DFT results

r2SCAN meta-GGA gives ZrPdGa2 [P4/mmm] a ΔHf of -0.63 eV per atom. r2SCAN meta-GGA gives Ag2ScAlO4 [P-3m1] a ΔHf of -2.27 eV per atom. r2SCAN meta-GGA predicts that Zr5FeRu4 [P4/mmm] has a ΔHf of -0.58 eV per atom. r2SCAN meta-GGA gives YMgAg2 [P63/mmc] a ΔHf of -0.28 eV per atom. r2SCAN+rVV10 predicts that TlCa2PuBr8 [P2/m] has a ΔHf of -1.90 eV per atom. r2SCAN+U predicts that Zn2Mn(PO4)2 [P-1] has a ΔHf of -2.28 eV per atom. r2SCAN meta-GGA predicts that V6Mo5Ir [Immm] has a ΔHf of -0.27 eV per atom. r2SCAN meta-GGA gives Sr2Ga2S5 [Pbca] a ΔHf of -1.61 eV per atom. r2SCAN+U gives Mn3Fe2Cr(PO4)6 [P1] a ΔHf of -2.24 eV per atom. r2SCAN meta-GGA gives ordered Ta2Ge0.5Si0.5 [P4/mcc] a ΔHf of -0.48 eV per atom. r2SCAN meta-GGA gives Ce4Co2Sn5 [C2/m] a ΔHf of -0.59 eV per atom. r2SCAN+rVV10 predicts that C9H12N2O5 [C2] has a ΔHf of -0.42 eV per atom. r2SCAN meta-GGA gives LaHfNi2Al4 [Amm2] a ΔHf of -0.52 eV per atom. r2SCAN meta-GGA gives Ba2CuWO6 [I4/mmm] a ΔHf of -2.50 eV per atom. r2SCAN meta-GGA gives MgZrPd2Al2 [P-3m1] a ΔHf of -0.67 eV per atom. r2SCAN meta-GGA gives BaBeNpN3 [P-1] a ΔHf of -1.26 eV per atom. r2SCAN meta-GGA predicts that CuAu2PS4 [P1] has a ΔHf of -0.18 eV per atom. r2SCAN meta-GGA gives Cs2PtPa3O12 [R-3m] a ΔHf of -2.58 eV per atom. r2SCAN meta-GGA predicts that Ti3PdC [I4/mcm] has a ΔHf of -0.69 eV per atom. r2SCAN+U gives BiCu3Co4O12 [Im-3] a ΔHf of -1.02 eV per atom. r2SCAN+rVV10 gives BaScSe2 [R-3m] a ΔHf of -2.05 eV per atom. r2SCAN meta-GGA gives Ni9Rh2Cu [P4/mmm] a ΔHf of 0.02 eV per atom. r2SCAN+rVV10 predicts that C8H10CdClN5O2S2 [P21] has a ΔHf of -0.31 eV per atom. r2SCAN+rVV10 predicts that BaIn2SnBr6 [R3] has a ΔHf of -1.23 eV per atom.